An N atom (in a molecule with no bond to the surface; bonded to H and 2 C; accepting an H bond from O, donating an H bond to O) of intact adsorbed HNEtMe on α-cristobalite SiO2(101) with 4.9 single silanols per nm² (coverage 0.61 per nm²) was studied in r2SCAN on r2SCAN+rVV10 geometries (remark: at best metastable, as a reacted form is lower), where its net Bader charge of the nitrogen atom in the ground state equals -1.16 e, its N Bader charge (core-hole state, incl. hole charge) equals -1.16 e and its adsorbate Bader electron gain in the core-hole state (overstates charge transfer) equals 0.15. gaseous Si(SH)4 (name: tetrakis(sulfanyl)silane) was studied in binary-encounter-Bethe (BEB) theory on G0W0 levels//ωB97X-D3(BJ) (remark: not checked against measurements), where its k_ion (Maxwellian electrons, kBT = 2 eV) equals 6.8e-16 m³/s, its k_ion (Maxwellian electrons, kBT = 3 eV) equals 5.4e-15 m³/s, its k_ion (Maxwellian electrons, kBT = 5 eV) equals 3.3e-14 m³/s and its k_ion (Maxwellian electrons, kBT = 10 eV) equals 1.6e-13 m³/s. an As vacancy in the interfacial region of pseudomorphic Al0.25Ga0.75As on GaAs(001) (7.8 Å from interface 2 on the Al0.25Ga0.75As side, at a site with 1 Al and 3 Ga nearest neighbours) was studied in HISS (remark: one site in one model; one charge is only metastable; the same calculation in HSE06 missed its lab check), where its thermodynamic charge-state transition energy (+2/+1) from the valence band top of GaAs equals -0.02 eV. C on O's site next to Ge on Zr's site in monoclinic ZrO2 in P21/c (charge -1, spin 1/2, on the O site with 4 Zr at a mean 2.21 Å, about C1 symmetry, nucleus: Zr with 6 O at 2.05 to 2.30 Å and 1 C at 2.37 Å, 2.37 Å from the atom with the most spin) was studied in HSE06 (remark: this charge is never the stable one; the isotropic part is numerically unsure by about 3 MHz; the isotropic part lacks core polarization), where its smallest-magnitude principal value of the ⁹¹Zr hyperfine tensor equals -51.0 MHz, its A(⁹¹Zr) principal value (middle in magnitude) equals -52.7 MHz and its ⁹¹Zr hyperfine interaction tensor eigenvalue of greatest magnitude equals -89.6 MHz. Within PBE0-D3(BJ)//ωB97X-D3(BJ), the reactant complex (RC) for ZrCl4 + CH3CH(CH3)OH → Zr(CH3CH(CH3)O)Cl3 + HCl (protolysis, gas phase) (calculated as a singlet) (remark: not checked against measurements) is found to have a relative enthalpy ΔH at 298 K (isolated reactants taken as zero) of -82.1 kJ mol⁻¹. The etch step (*N)3Si(OH) + H2O(g) + H2O(g) → (*N)2Si(OH)2 + *NH + H2O(g) (H2O breaking the Si-N back bond, with a second H2O as the proton's relay) on β-Si3N4(10-10) with 4.5 NH2 and 4.5 NH per nm² (1.32 nm² cell) was studied in HSE06-D3(BJ)//r2SCAN+rVV10, where its computed pre-reaction bandgap of the thin slab with surface states equals 4.79 eV, its highest occupied orbital energy of the initial slab on the absolute vacuum scale equals -5.65 eV, its slab LUMO energy vs. vacuum before the reaction step equals -0.87 eV, its computed energy gap Eg of the thin slab with its surface states at the transition state equals 4.44 eV, its computed post-step slab gap (thin slab, incl. surface states, free of gaseous products) equals 4.49 eV and its slab HOMO energy vs. vacuum after reaction, with any gas-phase product removed equals -5.35 eV. Within r2SCAN-D4//ωB97X-D3(BJ), the gas-phase dissociative ionization e⁻ + Zr(NCO)(NMe2)3 → Zr(NCO)(NMe2)2⁺ + NMe2 + 2 e⁻ (remark: not checked against measurements) is found to have a thermodynamic threshold (T = 0 K) of 9.48 eV. An In atom (bonded to 5 O at 2.06 to 2.32 Å and 1 N at 2.30 Å; bonded to the added N; 2.0 Å into the amorphous InGa3Zn2O8 from the interface) at an O vacancy with added N (charge +3; spin moment 2 μB; 0.1 Å into the amorphous HfO2 from the interface) in a stack of amorphous HfO2 on an amorphous InGa3Zn2O8 substrate was studied in HSE06 (remark: one small model of the interface; includes a wider rearrangement of the stack; atoms move off their sites), where its In IAO charge (ground state) equals 1.16 e. Within r2SCAN, an O atom (bonded to 1 In and 3 Zn; 3.52 Å from the defect) at an O vacancy with one H 2.1 Å away (charge -1; as H on metal; the missing O was bonded to 2 In and 2 Zn; the metals nearest to the vacant site are Zn at 1.7 Å, In at 2.0 Å, Zn at 2.3 Å, In at 2.6 Å and Zn at 2.6 Å) in amorphous InZnO_x (In/Zn = 1/3) (remark: such values missed their lab check; a learned potential made the glass; it may ionize in a larger cell; metals trap two of the electrons, and in HSE06 such forms are almost never as stable as charge +1) is found to have a ¹⁷O quadrupolar coupling constant C_Q of -2.69 MHz and a quadrupolar asymmetry parameter ηQ of 0.71. *MoO2I2 → *MoO2I + *I over Mo(111) was studied in harmonic transition-state theory on optB88-vdW//rev-vdW-DF2 (remark: the same calculation in rev-vdW-DF2 missed its lab check on barriers; a bond is so stretched that an adsorbate may be little more than its pieces; it probably has a faster way to split), where its log10 of the rate constant of the forward reaction in s⁻¹ at 200 °C equals 6.6, its log10 of the rate constant of the forward reaction in s⁻¹ at 300 °C equals 7.6 and its log10 of the rate constant of the forward reaction in s⁻¹ at 400 °C equals 8.3. Within LDA, Ca-substituted Pbca Hf0.5Zr0.5O2 (antipolar orthorhombic), Ca/(all cations) = 6.25%, compensating O vacancy site fraction = 3.12% (epitaxially strained to the (001) plane of the polar phase at 0% biaxial strain, in its own lowest-energy orientation, single Hf15Zr15Ca2O62 SQS) (remark: not checked against measurements) is found to have a ΔE vs. polar Pca21 film of -14.8 meV per formula unit. Within RPBE ΔSCF on r2SCAN+rVV10 geometries, a surface Ti atom (bonded to 5 N, and to C of the adsorbate; level with the adsorbate-free surface's top heavy atom) beside the adsorbed product of the step CoCp(CO)2 → Co(C5H5)(CO)* + CO* on clean (100)-oriented TiN surface (adsorbate coverage of 0.86 per nm²) (remark: its lab check passed, but had no case like this; the product may have lower forms) is found to have a Ti 2p3/2 binding energy shift relative to the substrate peak of -0.06 eV.